DFT results

[r2SCAN + T-matrix and Boltzmann transport] 4H-CSi, Nb_C, 4H crystal with 1E20 cm-3 defects of charge +1, Nb sitting off the k-type C lattice site, carrier-phonon scattering omitted (remark: this method missed its lab check on dopants that give free carriers): average mass-only phonon-defect scattering rate at 2 THz = 0.72 ns⁻¹, average mass-only phonon-defect scattering rate at 3 THz = 5.0 ns⁻¹, average mass-only phonon-defect scattering rate at 4 THz = 28 ns⁻¹, average mass-only phonon-defect scattering rate at 6 THz = 360 ns⁻¹, average mass-only phonon-defect scattering rate at 8 THz = 96 ns⁻¹, average mass-only phonon-defect scattering rate at 12 THz = 71 ns⁻¹
[r2SCAN + T-matrix and Boltzmann transport] zinc-blende GaP [F-43m], Mo on Ga's site, charge +1, 2 unpaired electrons, no free-carrier scattering, 1e20 defects/cm³ (remark: this method missed its lab check on dopants that give free carriers; leaves out scattering by the defect's spin or reorientation): average mass-only phonon-defect scattering rate at 0.5 THz = 0.0013 ns⁻¹, average mass-only phonon-defect scattering rate at 1 THz = 0.025 ns⁻¹, average mass-only phonon-defect scattering rate at 1.5 THz = 0.18 ns⁻¹, average mass-only phonon-defect scattering rate at 2 THz = 1.0 ns⁻¹, average mass-only phonon-defect scattering rate at 3 THz = 14 ns⁻¹
[PBEsol (partly with r2SCAN force constants) + T-matrix and Boltzmann transport] β-Ga₂O₃, Ti_Ga, octahedrally coordinated Ga site, q = +1, defect density 1e20 cm⁻³, without phonon-carrier scattering (remark: the same calculation in r2SCAN missed its lab check on dopants that give free carriers; the change in the bonds probably reaches beyond the atoms calculated): average mass-only phonon-defect scattering rate at 1.5 THz = 0.047 ns⁻¹, average mass-only phonon-defect scattering rate at 2 THz = 0.18 ns⁻¹, average mass-only phonon-defect scattering rate at 3 THz = 0.72 ns⁻¹, average mass-only phonon-defect scattering rate at 4 THz = 5.7 ns⁻¹, average mass-only phonon-defect scattering rate at 6 THz = 9.9 ns⁻¹
[HSE06 (partly with r2SCAN force constants) + T-matrix and Boltzmann transport] diamond (C), Se_C, 1×10²⁰ cm⁻³ of defects in the +2 charge state, neglecting phonon-carrier scattering (remark: the same calculation in r2SCAN missed its lab check on dopants that give free carriers; from a small supercell, whose images affect the defect strongly): average mass-only phonon-defect scattering rate at 4 THz = 1.8 ns⁻¹, average mass-only phonon-defect scattering rate at 6 THz = 16 ns⁻¹, average mass-only phonon-defect scattering rate at 8 THz = 170 ns⁻¹, average mass-only phonon-defect scattering rate at 12 THz = 210 ns⁻¹, average mass-only phonon-defect scattering rate at 16 THz = 74 ns⁻¹, average mass-only phonon-defect scattering rate at 24 THz = 75 ns⁻¹
[r2SCAN + T-matrix and Boltzmann transport] zinc-blende BP [F-43m], Ga on B's site, neutral, 1e20 defects/cm³ (remark: this method missed its lab check): average mass-only phonon-defect scattering rate at 1.5 THz = 0.14 ns⁻¹, average mass-only phonon-defect scattering rate at 2 THz = 0.48 ns⁻¹, average mass-only phonon-defect scattering rate at 3 THz = 3.5 ns⁻¹, average mass-only phonon-defect scattering rate at 4 THz = 20 ns⁻¹, average mass-only phonon-defect scattering rate at 6 THz = 250 ns⁻¹, average mass-only phonon-defect scattering rate at 8 THz = 85 ns⁻¹
[r2SCAN + T-matrix and Boltzmann transport] bixbyite In₂O₃, B_In, B displaced from the C2 In site (B_i–V_In-like), q = 0, 1×10²⁰ defects/cm³ (remark: this method missed its lab check): average mass-only phonon-defect scattering rate at 0.5 THz = 0.012 ns⁻¹, average mass-only phonon-defect scattering rate at 1 THz = 0.18 ns⁻¹, average mass-only phonon-defect scattering rate at 1.5 THz = 0.85 ns⁻¹, average mass-only phonon-defect scattering rate at 2 THz = 2.5 ns⁻¹, average mass-only phonon-defect scattering rate at 3 THz = 11 ns⁻¹, average mass-only phonon-defect scattering rate at 4 THz = 35 ns⁻¹
[HSE06 (partly with r2SCAN force constants) + T-matrix and Boltzmann transport] alpha-Al2O3 [R-3c], Sb on Al's site, charge -2, Sb relaxed off the site, no free-carrier scattering, 1e20 defects/cm³ (remark: the same calculation in r2SCAN missed its lab check on dopants that give free carriers; the change in the bonds probably reaches beyond the atoms calculated): average mass-only phonon-defect scattering rate at 2 THz = 1.3 ns⁻¹, average mass-only phonon-defect scattering rate at 3 THz = 12 ns⁻¹, average mass-only phonon-defect scattering rate at 4 THz = 110 ns⁻¹, average mass-only phonon-defect scattering rate at 6 THz = 140 ns⁻¹, average mass-only phonon-defect scattering rate at 8 THz = 75 ns⁻¹, average mass-only phonon-defect scattering rate at 12 THz = 41 ns⁻¹
[PBEsol (partly with r2SCAN force constants) + T-matrix and Boltzmann transport] AlN, Be_Al, 1×10²⁰ cm⁻³ of defects in the -1 charge state, neglecting phonon-carrier scattering (remark: the same calculation in r2SCAN missed its lab check on dopants that give free carriers): average mass-only phonon-defect scattering rate at 2 THz = 0.056 ns⁻¹, average mass-only phonon-defect scattering rate at 3 THz = 0.27 ns⁻¹, average mass-only phonon-defect scattering rate at 4 THz = 0.83 ns⁻¹, average mass-only phonon-defect scattering rate at 6 THz = 4.3 ns⁻¹, average mass-only phonon-defect scattering rate at 8 THz = 23 ns⁻¹, average mass-only phonon-defect scattering rate at 12 THz = 81 ns⁻¹
[r2SCAN + T-matrix and Boltzmann transport] zinc blende GeSi [F4̄3m], La_Ge, ordered structure, charge state -1, off-center La resembling an interstitial–vacancy pair, free-carrier scattering neglected, defect concentration 1 × 10²⁰ cm⁻³ (remark: this method missed its lab check on dopants that give free carriers; the real, disordered material conducts heat much less well; rough, as an atom is too loosely held to be harmonic): average mass-only phonon-defect scattering rate at 0.5 THz = 0.0084 ns⁻¹, average mass-only phonon-defect scattering rate at 1 THz = 0.16 ns⁻¹, average mass-only phonon-defect scattering rate at 1.5 THz = 1.2 ns⁻¹, average mass-only phonon-defect scattering rate at 2 THz = 8.7 ns⁻¹, average mass-only phonon-defect scattering rate at 3 THz = 48 ns⁻¹, average mass-only phonon-defect scattering rate at 4 THz = 25 ns⁻¹
[PBEsol (partly with r2SCAN force constants) + T-matrix and Boltzmann transport] OZn, P_O, charge 0, 1 unpaired e⁻, defect conc. 1E20/cm³ (remark: the same calculation in r2SCAN missed its lab check; leaves out scattering by the defect's spin or reorientation; the change in the bonds probably reaches beyond the atoms calculated; sensitive to a small gap between the defect's levels): average mass-only phonon-defect scattering rate at 1.5 THz = 0.047 ns⁻¹, average mass-only phonon-defect scattering rate at 2 THz = 0.16 ns⁻¹, average mass-only phonon-defect scattering rate at 3 THz = 1.1 ns⁻¹, average mass-only phonon-defect scattering rate at 4 THz = 0.77 ns⁻¹
[PBEsol (partly with r2SCAN force constants) + T-matrix and Boltzmann transport] β-N₄Si₃, Ti_Si, neutral, defect concentration 1 × 10²⁰ cm⁻³ (remark: the same calculation in r2SCAN missed its lab check; this method makes the pure crystal's conductivity far too high): average mass-only phonon-defect scattering rate at 2 THz = 0.083 ns⁻¹, average mass-only phonon-defect scattering rate at 3 THz = 0.56 ns⁻¹, average mass-only phonon-defect scattering rate at 4 THz = 1.5 ns⁻¹, average mass-only phonon-defect scattering rate at 6 THz = 14 ns⁻¹, average mass-only phonon-defect scattering rate at 8 THz = 23 ns⁻¹, average mass-only phonon-defect scattering rate at 12 THz = 23 ns⁻¹
[r2SCAN + T-matrix and Boltzmann transport] ZnInGaO4 [R3m], Pt on In's site, ordered model, charge +1, no free-carrier scattering, 1e20 defects/cm³ (remark: this method missed its lab check on dopants that give free carriers; the real, disordered material conducts heat much less well): average mass-only phonon-defect scattering rate at 0.5 THz = 0.0077 ns⁻¹, average mass-only phonon-defect scattering rate at 1 THz = 0.13 ns⁻¹, average mass-only phonon-defect scattering rate at 1.5 THz = 0.97 ns⁻¹, average mass-only phonon-defect scattering rate at 2 THz = 11 ns⁻¹, average mass-only phonon-defect scattering rate at 3 THz = 18 ns⁻¹, average mass-only phonon-defect scattering rate at 4 THz = 31 ns⁻¹